crystal  symmetry  case  theory  remark  nearest-neighbor distance of Ge at the dislocation core, charge state 0 [Å]  Löwdin charge on Ge at the dislocation core in charge state 0 [e]  distance r from the core center, most stable site, charge state 0 [Å]  Voronoi excess volume, before segregation, of its most favourable core site at charge 0 [%]
SiC  F-43m  Ge_Si substitutional defect in the Si core of a pure-edge Lomer dislocation, Burgers vector 1/2⟨110⟩, line along ⟨110⟩, glide plane (001), core structure: 5/7 ring, one defect per 12.3 Å of line  DFT (r2SCAN)  the crystal between the cell's cores is strongly sheared  2.01  0.79  2.4  12.6